First-principles data

Within DD-PBE0, the Ba_Zr^{0} defect in monoclinic BaZrSiO5 [C2/c, no. 15] (32-atom cell) is found to have a calculated width of the largest electronic gap close to E_F of 3.203 eV, a calculated HOMO-LUMO gap of 2.893 eV, a total spin magnetic moment of the cell of 2 Bohr magnetons and a maximum local spin moment of 0.585 Bohr magnetons. A neutral In vacancy in a sheet of InSiS3 (30-atom cell) was studied in HSE06 hybrid DFT, where its calculated width of the largest electronic gap close to E_F equals 1.364 eV and its calculated HOMO-LUMO gap equals 0.000 eV. Within r2SCAN meta-GGA, the Ti_Bi defect in orthorhombic LuBiO3 [Pnma, no. 62] (25% Ti) is found to have a calculated width of the largest electronic gap close to E_F of 1.408 eV and a calculated HOMO-LUMO gap of 0.726 eV. P substituting for O (site 3 of 4) in LiHZnCO4 [Pmn21] (1 in 16) was studied in DD-RSH-CAM (remark: doubtful), where its calculated width of the largest electronic gap close to E_F equals 4.268 eV. The Se_Te defect (3-fold site) in triclinic BiTeO4 [P1, no. 1] (1 in 8) was studied in HSE06 hybrid DFT, where its calculated width of the largest electronic gap close to E_F equals 3.997 eV and its calculated HOMO-LUMO gap equals 3.997 eV. rhombohedral Rb5AgSb2 [R-3m, no. 166] was studied in vdW-DF-cx, where its calculated width of the largest electronic gap close to E_F equals 0.645 eV and its calculated HOMO-LUMO gap equals 0.645 eV. The v_Si^{0} defect in orthorhombic Li2SiO3 [Cmc21, no. 36] (36-atom cell) was studied in LAK, where its calculated width of the largest electronic gap close to E_F equals 4.498 eV and its calculated HOMO-LUMO gap equals 0.726 eV. Within HSE06 hybrid DFT, O substituting for N (site 3 of 3) in Mg2AlTaN4 [Pmn21] (1 in 16) is found to have a calculated width of the largest electronic gap close to E_F of 3.139 eV, a calculated HOMO-LUMO gap of 1.264 eV, a total spin magnetic moment of the cell of 1 Bohr magnetons and a maximum local spin moment of 0.193 Bohr magnetons.